1. Cs₈TaMo₃O₁₆ (P1̄): r²SCAN+U cell volume per atom 23.6 Å³ per atom
2. Be₂₆PdS₂₇ (F4̄3m): r2SCAN calculated energy band gap 0.00 eV
3. Cs₂Sn₂Te₅ (I4̄2m): HSE06+D3 calculated energy band gap 1.50 eV
4. (001)-oriented Ni₇Pt₄Te surface (I4/mmm): r2SCAN H adsorption energy (r2SCAN) 0.08 eV, CO adsorption energy (r2SCAN) -0.05 eV, difference in adsorption energy (H minus CO) at the r2SCAN level 0.13 eV
5. AgHgI₂ (P1̄): the study of doping limits (r²SCAN+rVV10, against HSE06's band edges) p-type pinning level E_pin − E_VBM 0.50 eV
6. HgTe₇ (P3₁21): r²SCAN+rVV10 density ρ 6.81 g/cc, formation energy with respect to competing phases 8 meV atom⁻¹, cohesive energy (E_coh) 2.32 eV atom⁻¹
7. Mn₃Pd₅CuPb (P4/mmm): r2SCAN cell volume per atom 15.3 Å³ per atom
8. NiIr₄ (I4/m): r2SCAN net magnetic moment μ 0.24 μB/atom
9. FeAlVO₄ (Imma): r²SCAN+rVV10 cell volume per atom 10.0 Å³ per atom
10. LiSr3NbO6 (R-3c): PBEsol net magnetic moment μ 0.00 μB/atom
11. Cs2CdZnSc2Se3S3 (Amm2): r2SCAN shear modulus μ 20 GPa, Young's modulus (Y) 48 GPa
12. Ba₃AcMnFeTi₂O₁₂ (I4₁/amd): r2SCAN cell volume per atom 12.5 Å³ per atom
13. CdSiN₂ (Pna2₁): r2SCAN net magnetic moment μ 0.00 μB/atom
14. Ag₃SbS₄ (C2): r²SCAN+rVV10 cell volume per atom 23.1 Å³ per atom
15. Zn₄TiGe₂SiN₈ (P2): HSE06 calculated E_g (direct) 4.09 eV
16. Ca₃In₂S₄ (P3̄m1): r²SCAN+rVV10 shear modulus μ 32 GPa, Young's modulus (Y) 78 GPa